DFT (r2SCAN) gives a dilute Cu solute in Rh1 Ru3 (space group No. 194) a heat of solution of Cu of 0.65 eV, a heat of solution of Cu at saturation of 0.65 eV, a change of volume by one atom of Cu of -1.1 Å³ and an excess of the heat at saturation over that from the element of 0.00 eV. DFT (r2SCAN) predicts that a dilute Cu solute in B3 Co10 Ge1 (space group No. 225) has a heat of solution of Cu of 0.41 eV, a heat of solution of Cu at saturation of 0.41 eV, a change of volume by one atom of Cu of 1.2 Å³ and an excess of the heat at saturation over that from the element of 0.00 eV. DFT (r2SCAN) gives a dilute Cu solute in τ-Co21Al2B6 a heat of solution of Cu of 0.12 eV, a heat of solution of Cu at saturation of 0.12 eV, a change of volume by one atom of Cu of -0.2 Å³ and an excess of the heat at saturation over that from the element of 0.00 eV. DFT (r2SCAN) predicts that a dilute Cu solute in N1 Ta2 (space group No. 162) has a heat of solution of Cu of 2.14 eV, a heat of solution of Cu at saturation of 2.14 eV, a change of volume by one atom of Cu of -1.5 Å³ and an excess of the heat at saturation over that from the element of 0.00 eV.